DFT results

Task: estimate the r²SCAN shifted to the HSE06 gap with spin–orbit coupling result for Ca6 Te8 Th1 [Fm3̄m, cubic].
Answer: direct absorption at 589 nm 0.25 per μm and efficiency of an ideal solar cell 0.5 μm thick by direct absorption 12.8 %

Q: What does r²SCAN+rVV10 give for Ac1 Ce2 Cs3 Se6 [C2/m, monoclinic]?
A: The electrons per atom (filled shells, Cs 5p) is 6.0, the band centre from the valence band top (filled shells, Cs 5p) is -9.31 eV, the electrons per atom (filled shells, Ce 5d) is 1.7, the electrons per atom (filled shells, Ce 4f) is 1.2, the band centre from the valence band top (filled shells, Ce 4f) is -0.22 eV and the electrons per atom (filled shells, Ac 6d) is 1.8.

Q: What does r²SCAN+U give for Cr1 Cs1 O4 Sr1 [P2₁/m, monoclinic]?
A: The other spins edge below the valence band top is 2.47 eV and the other spins edge above the conduction band bottom is 0.80 eV.

Task: estimate the r2SCAN meta-GGA result for AgAu2Sn6 [C2/m].
Answer: electrons per atom (filled shells, Sn 5p) 2.6 and band centre from the Fermi level (filled shells, Sn 5p) -3.27 eV